Simulation summary

With DFT-r2SCAN, we obtain for the (0001) surface of Rb$_{3}$Au$_{3}$Zn$_{4}$ (space group P$\bar{3}$m1) an electron work function of 1.3 eV.